DFT results

Calculations on CaCdAl8O14 [C2] (uniaxial ε_[010] = +1.5%, ε⊥ = 0) with r²SCAN yield a calculated band gap of 3.92 eV.